Calculations on Al3GaO4 (C2) (+1% biaxial strain in the (001) plane) with PET-OMat-S (machine-learned potential) yield a volume of 13.5 Å³ per atom.
With MS1, we obtain for Pb3SnSe2Te2 (P4/mmm) (+0.75% uniaxial strain along [110]) a volume of 31.4 Å³ per atom.
With MS-PBEl, we obtain for BiIrF6 (R-3) a hole mass (harmonic mean over directions) of 2.643 m_e.
With r2SCAN+D3(BJ), we obtain for C28H26Ge2 (P-1) (remark: doubtful: two programs disagree under rVV10) a mean electron mass of 2.45 electron masses.
With DFT (LDA), we obtain for ordered InSb0.2As0.8 (I4/mmm) an energy of formation of -0.05 eV per atom.
Calculations on Au5Bi (P2/m) with DFT-PBEsol yield a lowest optical phonon at the zone centre (negative if imaginary) of 30.82 cm⁻¹.
With MS-B86bl, we obtain for Ti2FePtCo2Al2 (P-4m2) (remark: doubtful) an energy of formation of -0.77 eV per atom.
Calculations on NbIr (P4/mmm) (-1% uniaxial strain along [001]) with HSEsol yield a computed band gap of 0.00 eV. When unstrained NbIr (phase not stated) is measured, the band gap is 0 eV (a metal, no gap).
Calculations on Gd3AlO (P-4m2) with vdW-DF-cx+U yield a net moment of 0.00 μB per atom.
Calculations on Zn2B2SiO7 (P-42_1m) with DFT-HSE06 yield a computed band gap of 5.41 eV.
With DFT-PBEsol, we obtain for ordered Cd0.75Mg0.125Zn0.125S0.75Se0.25 (Fmm2) (+2.4% isotropic strain within the (010) plane) a hole mass (harmonic mean over directions) of 0.299 m_e, an energy relative to the unstrained cell of 7.587 meV/atom and a mean in-plane stress, positive in tension of 2.189 GPa.
With DFT-r2SCAN, we obtain for Nb2Ru3 (I4/mmm) (at the lattice parameters of V2Ru3) a density of states within about 0.2 eV of the Fermi level of 0.894 states/eV per atom.
Calculations on ScYAl2O6 (P-3m1) with DFT-PBEsol yield a density of 4.286 g/cm³, a mean distance to the nearest neighbour of 1.921 Å, a lattice constant a of 3.330 Å, a lattice constant c of 11.45 Å and a mean distance from the Y site to its 6 nearest neighbours of 2.216 Å.
Calculations on Mo2WCo3AlGe2 (Pm) with SevenNet-0 (machine-learned potential) (remark: doubtful: it relaxed to a cell whose proportions differ from the given one's by over 8%) yield an energy of formation of -0.18 eV per atom.
With DFT-PBEsol, we obtain for CuSnO3 (R-3) a net moment of 0.20 μB per atom.
With DFT-HSE06, we obtain for SrPd2CdAl (I-4m2) (on the lattice of SrPd2GaAl) a density of states within about 0.2 eV of the Fermi level of 0.362 states/eV per atom, a shear modulus (Hill average) of 19.24 GPa, a Young's modulus (Hill average) of 54.08 GPa, an elastic constant C11 of 110.5 GPa, an elastic constant C12 of 74.28 GPa and an elastic constant C13 of 96.43 GPa.
With DFT-PBEsol, we obtain for Co2Ni9As (P4/mmm) a lattice constant a of 3.487 Å, a lattice constant c of 10.49 Å, a density of 9.386 g/cm³, a mean distance to the nearest neighbour of 2.449 Å, a shortest distance from Co to its first shell of neighbours of 2.445 Å and a longest distance from Co to its first shell of neighbours of 2.466 Å.
With rev-vdW-DF2, we obtain for Pb2Se3 (R-3c) a density of states within about 0.2 eV of the Fermi level of 0.944 states/eV per atom.
With MACE-MPA-0 (machine-learned potential), we obtain for Zr3NbMg2C2 (P-6m2) a highest zone-centre vibration of the computed cell of 492.4 cm⁻¹ and an energy relative to the P3m1 order with 17% unlike pairs of -0.633 meV/atom.
With DFT-r2SCAN, we obtain for Mg4IrPtAl2 (P-6m2) (P = 6 GPa) a change in volume of -5.312 %.
Calculations on WRu2Al6 (Fmmm) with optB88-vdW yield a density of states within about 0.2 eV of the Fermi level of 0.724 states/eV per atom.
Calculations on cobalt mononitride (P-6m2) with WC (remark: doubtful: it includes the strain energy of another functional's geometry) yield an energy relative to the zinc blende structure of 444.5 meV/atom.
Calculations on WPd4 (I4/m) with SevenNet-l3i5 (machine-learned potential) yield an elastic constant C44 of 72.31 GPa, a Poisson's ratio (Hill average) of 0.374, a longitudinal speed of sound in a polycrystal of 4.532 km/s, a transverse speed of sound in a polycrystal of 2.030 km/s and an elastic Debye temperature of 275.3 K.
Calculations on WCo4 (I4/m) with DFT-PBEsol yield a computed band gap of 0.00 eV.
Calculations on Ba3HfMn2O9 (P3m1) with SCAN0 yield a net moment of 0.00 μB per atom.
Calculations on ordered Sn0.2Si0.8C (P3m1) with GFN1-xTB (tight binding) yield an elastic constant C13 of 82.57 GPa, an elastic constant C33 of 419.4 GPa, an elastic constant C44 of 93.29 GPa, a Poisson's ratio (Hill average) of 0.246, a Vickers hardness (empirical estimate) of 18.39 GPa and a longitudinal speed of sound in a polycrystal of 9.340 km/s.
Calculations on FeSeO (P21/c) (at 20 GPa) with DFT-HSE06 yield a longest distance from O to its first shell of neighbours of 2.037 Å and a change in volume of -9.912 %.
With PBEsol+SOC, we obtain for YFeB (P4/nmm) a density of states within about 0.2 eV of the Fermi level of 1.019 states/eV per atom, a largest spin moment on one atom of 0.751 μB and a largest orbital moment on one atom, in size of 0.021 μB.
Calculations on C4H5NO3 (P2_12_12_1) (P = 1 GPa) with r2SCAN+rVV10 (remark: doubtful) yield a hole mass (harmonic mean over directions) of 5.394 m_e.
With revTPSS, we obtain for Y2Ru3Cu (R-3m) a density of states within about 0.2 eV of the Fermi level of 1.049 states/eV per atom.
Calculations on ordered In0.75Ga0.25P (R-3m) (P = 3 GPa) with DFT-HSE06 (remark: doubtful) yield a density of states within about 0.2 eV of the Fermi level of 0.352 states/eV per atom.
With DFT-r2SCAN, we obtain for Lu2ScNbO7 (Cmcm) a hole mass (harmonic mean over directions) of 3.042 m_e.